Calculated properties

indium gallium aluminum sulfide In$_{2}$GaAlS$_{6}$ in P-6m2, at 2 GPa
functional: DFT (PBE)
calculated direct band gap: 0.343 eV

K2Ag2SeTe in P4mm
functional: HSE06@PBE
calculated direct band gap: 1.441 eV